First-principles data

We ran DFT (PBEsol) on Nb_1 on Ti(0001) (without surface reaction) (remark: the same calculation in r2SCAN+rVV10 missed its lab check; the program warned about an electronic state; the slab's magnetism may be an artefact) and found that its energy released on adsorbing a free atom from vacuum (positive if exothermic) is 6.11 eV.